Calculations on the vacancy-H pair (V_C–H_i) in diamond (C) (total spin moment of 2 μB in the -1 charge state and 1 μB in the -2 charge state) with r2SCAN meta-GGA (remark: such values missed their lab check) yield an emission FWHM at 0 K for hole capture in charge state -2 of 0.29 eV.
With DD-r2SCAN, we obtain for the As-C pair (As_Si–C_O) in alpha-quartz SiO2 (total spin moment of 1 μB in the +2 charge state and 0 μB in the +1 charge state) (remark: it has rearranged away from the named sites; the same atoms are lower as another defect; such values missed their lab check) an emission FWHM at 0 K for electron capture in charge state +2 of 0.70 eV and an emission FWHM at 0 K for hole capture in charge state +1 of 0.61 eV.
With HISS, we obtain for the Se-F pair (Se_Si–F_i) in diamond cubic Si (Fd-3m, #227) (total spin moment of 0 μB in the +1 charge state and 1 μB in the 0 charge state) (remark: it has rearranged away from the named sites; such values missed their lab check) an emission FWHM at 0 K for hole capture in charge state 0 of 0.05 eV.
Calculations on Hf on Al's site in θ-Al2O3 (C2/m) (on the Al site with 6 O neighbours at a mean 1.93 Å, net spin 1 μB at charge 0 and 0 μB at charge -1) with r2SCAN meta-GGA (remark: such values missed their lab check) yield an emission FWHM at 0 K for hole capture in charge state -1 of 0.73 eV.
With HSE06 hybrid DFT, we obtain for Cr on the Hf site (Cr_Hf) in ordered Hf0.5Zr0.5O2 (Pc, #7) (total spin moment of 3 μB in the -1 charge state and 4 μB in the -2 charge state) (remark: the host also self-traps holes; such values missed their lab check) an emission FWHM at 0 K for hole capture in charge state -2 of 0.57 eV.
Calculations on the vacancy-H pair (V_Hf–H_i) in monoclinic HfO2 (total spin moment of 1 μB in the -2 charge state and 0 μB in the -3 charge state) with HISS (remark: one charge is never the lowest (negative U); such values missed their lab check) yield an emission FWHM at 0 K for electron capture in charge state -2 of 0.59 eV.
With DD-r2SCAN, we obtain for the C-Cl pair (C_Si–Cl_C) in 4H-SiC (hk pair with h on the C sublattice and k on the Si sublattice, net magnetic moment 0 μB when the charge is +1 and 1 μB when it is 0) (remark: such values missed their lab check) an emission FWHM at 0 K for hole capture in charge state 0 of 0.49 eV.
With DD-r2SCAN, we obtain for Ti on the Zn site (Ti_Zn) in cubic ZnSe (total spin moment of 0 μB in the +2 charge state and 1 μB in the +1 charge state) (remark: such values missed their lab check) an emission FWHM at 0 K for electron capture in charge state +2 of 0.24 eV.
Calculations on Na on Ga's site in β-Ga2O3 (C2/m) (on the Ga site with 6 O neighbours at a mean 2.00 Å, net spin 2 μB at charge +2 and 1 μB at charge +1) with HISS (remark: such values missed their lab check) yield an emission FWHM at 0 K for electron capture in charge state +2 of 0.60 eV.
Calculations on Pd on the Ga site (Pd_Ga) in cubic GaP (total spin moment of 1 μB in the -2 charge state and 0 μB in the -3 charge state) with DD-r2SCAN (remark: such values missed their lab check) yield an emission FWHM at 0 K for hole capture in charge state -3 of 0.14 eV.
Calculations on Co on the Al site (Co_Al) in rhombohedral perovskite AlLaO3 (total spin moment of 1 μB in the +1 charge state and 0 μB in the 0 charge state) with HISS (remark: such values missed their lab check) yield an emission FWHM at 0 K for electron capture in charge state +1 of 0.55 eV.
Calculations on a vacancy of Al next to a vacancy of N in wurtzite AlN (P63mc) (net spin 1 μB at charge -1 and 0 μB at charge -2) with HSE06 hybrid DFT (remark: such values missed their lab check) yield an emission FWHM at 0 K for electron capture in charge state -1 of 0.59 eV.
Calculations on Ag on the In site (Ag_In) in c-In2O3 (6-fold O-coordinated In site, mean distance 2.18 Å, total magnetic moment 1 μB for q = +1 and 0 μB for q = 0, metastable configuration for q = 0) with HISS (remark: such values missed their lab check) yield an emission FWHM at 0 K for electron capture in charge state +1 of 0.51 eV.
Calculations on the Ga-vacancy pair (Ga_Zn–V_In) in ZnGaInO4 (P2/m, #10) (cation-ordered model, 6-fold O-coordinated In site, mean neighbour distance 2.19 Å, spin moment 2 μB at charge 0 and 1 μB at charge -1) with HISS (remark: one charge is never the lowest (negative U); the same atoms are lower as another defect; such values missed their lab check) yield an emission FWHM at 0 K for electron capture in charge state 0 of 0.54 eV.
Calculations on Ta on the Ge site (Ta_Ge) in argutite (GeO2) (total spin moment of 0 μB in the +1 charge state and 1 μB in the 0 charge state) with HSE06 hybrid DFT (remark: such values missed their lab check) yield an emission FWHM at 0 K for hole capture in charge state 0 of 0.56 eV.
With HSE06 hybrid DFT, we obtain for Ag on the Mg site (Ag_Mg) in MgO (Fm-3m, #225) (total spin moment of 2 μB in the +1 charge state and 1 μB in the 0 charge state) (remark: such values missed their lab check) an emission FWHM at 0 K for electron capture in charge state +1 of 0.70 eV.
Calculations on O on N's site next to interstitial H in β-Si3N4 (P63/m) (on the N site with 3 Si neighbours at a mean 1.74 Å, net spin 0 μB at charge -2 and 1 μB at charge -3, in a metastable form at charge -2) with DD-r2SCAN (remark: it has rearranged away from the named sites; one charge is never the lowest (negative U); the pair isn't bound at some charges; such values missed their lab check) yield an emission FWHM at 0 K for hole capture in charge state -3 of 0.59 eV.
Calculations on Ti on the B site (Ti_B) in zinc-blende BN (total spin moment of 0 μB in the +1 charge state and 1 μB in the 0 charge state) with HSE06 hybrid DFT (remark: such values missed their lab check) yield an emission FWHM at 0 K for electron capture in charge state +1 of 0.61 eV and an emission FWHM at 0 K for hole capture in charge state 0 of 0.59 eV.
Calculations on Sb on Y's site in cubic Y2O3 (Ia-3) (on the Y site with 6 O neighbours at a mean 2.28 Å, net spin 0 μB at charge -2 and 1 μB at charge -3) with r2SCAN meta-GGA (remark: it has rearranged away from the named sites; one charge is never the lowest (negative U); one vibration describes it poorly; one charge would lose its carrier to a band; the host also self-traps holes; such values missed their lab check) yield an emission FWHM at 0 K for hole capture in charge state -3 of 0.42 eV.